Q: What does r2SCAN+U give for trigonal InCrVF₆ in P312?
A: The rms vibrational amplitude of indium in the c direction at 298 K is 0.175 Å, the u_rms of In perpendicular to c at 298 K is 0.172 Å, the rms vibrational amplitude of chromium in the c direction at 298 K is 0.139 Å, the u_rms of Cr perpendicular to c at 298 K is 0.103 Å, the rms vibrational amplitude of vanadium in the c direction at 298 K is 0.143 Å and the u_rms of V perpendicular to c at 298 K is 0.104 Å.

Q: What does DFT (r2SCAN) give for the Mössbauer signal from 193Ir nuclei in rhombohedral K₂IrTa₃O₁₂ in R3̄m?
A: The iridium quadrupole splitting Δ is -2.41 mm/s, the iridium electric field gradient (Vzz) is -15.7 ×10²¹ V/m² and the iridium electric field gradient (EFG) asymmetry parameter is 0.00.

Task: estimate the DFT (r2SCAN) result for NbCoRhIr in Pmmm.
Answer: iridium electric field gradient (Vzz) 11.5 ×10²¹ V/m² and iridium electric field gradient (EFG) asymmetry parameter 0.33

Q: What does DFT (r2SCAN) give for monoclinic La₆IrPt₂N in P2₁/c?
A: The iridium electric field gradient (Vzz) is 6.96 ×10²¹ V/m², the iridium electric field gradient (EFG) asymmetry parameter is 0.76, the unsigned quadrupole coupling constant (QCC) of Ir is 137 MHz and the max. NQR freq. (Ir) is 75.0 MHz.

Q: What does r2SCAN+rVV10 with HSE06 band edges give for a Mn-for-Sn substitution (Mn_Sn) in alpha-SnSe in Pnma (in the growth that favours it most)?
A: The defect formation enthalpy with the Fermi energy at midgap is 0.97 eV.

Task: estimate the DFT (r2SCAN) result for triclinic Nb₉Te₈ in P1.
Answer: universal elastic anisotropy (AU) 1.6

Q: What does DFT (r2SCAN) give for rhombohedral BaLa₂Rh in R3̄m?
A: The rhodium electric field gradient (Vzz) is -2.38 ×10²¹ V/m² and the rhodium electric field gradient (EFG) asymmetry parameter is 0.00.

Task: estimate the r2SCAN+rVV10 result for ZnInAsSe in R3m.
Answer: rms atomic displacement of zinc per Cartesian direction at 298 K 0.123 Å, rms atomic displacement of indium per Cartesian direction at 298 K 0.118 Å, rms atomic displacement of arsenic per Cartesian direction at 298 K 0.111 Å and rms atomic displacement of selenium per Cartesian direction at 298 K 0.105 Å

Q: What does r2SCAN+SOC give for CdIn4Sb4Se in R3m (remark: The undoped crystal's own electrons and holes change the coefficient by 10 μV/K or more up to 10¹⁸ per cm³ at 300 K, up to 10¹⁹ at 600 K and up to 10²⁰ at 900 K, and the second set's often at heavier doping and lower temperature too. Those values, of which some even have their sign reversed, hang on the gap, and on giving electrons and holes the same relaxation time. r2SCAN can close a real gap. HSE06 gives these bands a gap of 0.09 eV)?
A: The thermoelectric power of the undoped crystal parallel to the c axis at 300 K is -110 μV K⁻¹, the thermoelectric power of the undoped crystal parallel to the c axis at 600 K is -138 μV K⁻¹ and the thermoelectric power of the undoped crystal parallel to the c axis at 900 K is -146 μV K⁻¹.

Task: estimate the DFT (r2SCAN) result for monoclinic IrPd₃B₂ in C2/m.
Answer: iridium electric field gradient (Vzz) -24.0 ×10²¹ V/m², iridium electric field gradient (EFG) asymmetry parameter 0.44, unsigned quadrupole coupling constant (QCC) of Ir 474 MHz and max. NQR freq. (Ir) 245 MHz

Task: estimate the DFT (r2SCAN) result for orthorhombic ErPtGe₂ in Immm.
Answer: platinum electric field gradient (Vzz) 5.77 ×10²¹ V/m² and platinum electric field gradient (EFG) asymmetry parameter 0.79

Q: What does r2SCAN with HSE06 band edges give for a Sb-for-Ge substitution (Sb_Ge) in thortveitite-type Sc₂Ge₂O₇ (in the growth that favours it most) (remark: The perfect crystal gains by a distortion that a defect or a carrier set off in another calculation, so it is probably unstable at 0 K, and these numbers are for the undistorted form)?
A: The energy of formation for net charge +1 with the electron chemical potential at the VBM is -2.20 eV, the energy of formation for net charge 0 with the electron chemical potential at the VBM is 2.10 eV and the energy of formation for net charge -1 with the electron chemical potential at the VBM is 5.31 eV.

Task: estimate the DFT (r2SCAN) result for orthorhombic Ti₄IrN₂ in Cmcm.
Answer: iridium electric field gradient (Vzz) 21.1 ×10²¹ V/m², iridium electric field gradient (EFG) asymmetry parameter 0.96, unsigned quadrupole coupling constant (QCC) of Ir 417 MHz and max. NQR freq. (Ir) 238 MHz

Task: estimate the DFT (r2SCAN) result for BaAu2GaSn in I-4m2.
Answer: unsigned quadrupole coupling constant (QCC) of Au 113 MHz and max. NQR freq. (Au) 56.9 MHz

Task: estimate the r2SCAN with HSE06 band edges result for Ba on the Sc site (Ba_Sc) in double perovskite Ba₂ScSbO₆ (in the growth that favours it most) (remark: further charges may be stable).
Answer: energy of formation for net charge 0 with the electron chemical potential at the VBM 3.31 eV and energy of formation for net charge -1 with the electron chemical potential at the VBM 4.20 eV

Q: What does r2SCAN+SOC give for C15H13Br2MnN3 in P-1?
A: The orbital moment per Mn atom for M ∥ [1 0.33 0.22] is 0.009 μ_B and the orbital moment per Mn atom for M ∥ [0.26 −0.14 1] is 0.008 μ_B.

Q: What does revPBE+D3 give for cubic Laves phase MgCu₂?
A: The isotropic modulus of rigidity is 50.7 GPa, the E (polycrystalline average) is 132 GPa, the Poisson's ratio of a randomly oriented polycrystal is 0.306, the elastic constant C11 is 165 GPa, the elastic constant C12 is 88.2 GPa and the elastic constant C13 is 88.2 GPa.
As measured, it has a shear modulus of 36 GPa (Voigt average from measured stiffnesses), a C11 of 123 GPa and a C12 of 71.7 GPa.

Q: What does r2SCAN+U give for a randomly substituted solid solution of Ni₀.₇₅Zn₀.₂₅TiO₃ in R3̄?
A: The ΔE_mix is 0.7 meV atom⁻¹, the mixing enthalpy interaction parameter is 0.018 eV per shared site and the total spin moment per atom is 0.00 μB/atom.

Task: estimate the r2SCAN+SOC result for FeCoPt2 in P4/mmm.
Answer: Fe orbital moment for magnetization along the c axis 0.068 μ_B, Pt orbital moment for magnetization along the c axis 0.074 μ_B, orbital moment of Fe for a-axis magnetisation 0.081 μ_B, orbital moment of Co for a-axis magnetisation 0.073 μ_B and orbital moment of Pt for a-axis magnetisation 0.078 μ_B

Q: What does r2SCAN with HSE06 band edges give for a Nb-for-W substitution (Nb_W) in orthorhombic NaW₂O₅(AsO₄) in P2₁2₁2₁ (site 4a at 0.11 0.11 0.65, in the growth that favours it most)?
A: The energy of formation for net charge +2 with the electron chemical potential at the VBM is -0.70 eV and the energy of formation for net charge -1 with the electron chemical potential at the VBM is 2.80 eV.

Q: What does DFT (r2SCAN) give for BaGeO3 in P212121?
A: The αV/3 at 100 K is 9.4 ×10⁻⁶ K⁻¹, the αV/3 at 200 K is 12.3 ×10⁻⁶ K⁻¹, the αV/3 at 300 K is 13.4 ×10⁻⁶ K⁻¹, the αV/3 at 400 K is 13.9 ×10⁻⁶ K⁻¹, the αV/3 at 500 K is 14.2 ×10⁻⁶ K⁻¹ and the αV/3 at 700 K is 14.5 ×10⁻⁶ K⁻¹.

Task: estimate the DFT (r2SCAN) result for Na4Pu3TiS8 in C2/m.
Answer: μ_0M_s 0.52 T

Task: estimate the r2SCAN+SOC result for hexagonal CrNi₆Rh in P6̄m2.
Answer: magnetic anisotropy constant K 0.21 MJ/m³, E_MAE 0.017 meV per magnetic atom, anisotropy field 0.48 T, dimensionless magnetic hardness (κ) 0.47 and upper bound on (BH)_max 236 kJ/m³

Q: What does DFT (r2SCAN) give for monoclinic KAlP₄O₁₂ in C2/m (at 300 K)?
A: The κL ∥ a (within one 100 nm grain) is 2.1 W/mK and the c-axis lattice thermal conductivity of a single 100 nm grain is 2.3 W/mK.

Task: estimate the r2SCAN+SOC result for monoclinic NiPd₈Pt₂ in C2/m.
Answer: orbital moment per Ni atom for M ∥ [−0.29 0 1] 0.076 μ_B, orbital moment per Pt atom for M ∥ [−0.29 0 1] 0.140 μ_B and Ni orbital magnetic moment (spin quantization axis along b) 0.081 μ_B

Q: What does r2SCAN+rVV10 shifted to the HSE06 gap give for monoclinic GaBr in C2/m?
A: The coefficient of direct absorption for 589 nm light is 15 per μm.

Task: estimate the r2SCAN+rVV10 result for monoclinic Ba₈N₂S in C2/m.
Answer: DOS(EF) 0.18 per eV per atom

Q: What does r2SCAN+rVV10 give for K2Au2ThTe4 in C2/m?
A: The unsigned quadrupole coupling constant (QCC) of Au is 409 MHz and the max. NQR freq. (Au) is 206 MHz.

Q: What does r2SCAN+rVV10 give for the Mössbauer signal from 197Au nuclei in tetragonal Rb₅PdAuO₂ in P4/mmm?
A: The gold quadrupole splitting Δ is 0.02 mm/s, the gold electric field gradient (Vzz) is 0.18 ×10²¹ V/m² and the gold electric field gradient (EFG) asymmetry parameter is 0.00.

Q: What does HSE06+SOC give for mobile electrons in cubic Tl₃VSe₄ in I4̄3m?
A: The Seebeck coefficient α for a doping density of 1e+18/cm³ at 300 K is -711 μV K⁻¹, the Seebeck coefficient α for a doping density of 1e+19/cm³ at 300 K is -513 μV K⁻¹, the Seebeck coefficient α for a doping density of 1e+20/cm³ at 300 K is -321 μV K⁻¹ and the Seebeck coefficient α for a doping density of 1e+21/cm³ at 300 K is -146 μV K⁻¹.

Q: What does DFT (r2SCAN) give for hexagonal IrCuGa in P6̄m2?
A: The unsigned quadrupole coupling constant (QCC) of Cu is 0.220 MHz and the max. NQR freq. (Cu) is 0.110 MHz.

Q: What does r2SCAN with HSE06 band edges give for a Tb-for-Ba substitution (Tb_Ba) in orthorhombic Ba₂Si₅N₈ in Pmn2₁ (site 2a at 0 0.14 0.37) (remark: further charges may be stable)?
A: The non-4f unpaired-electron count for net charge 0 is 1.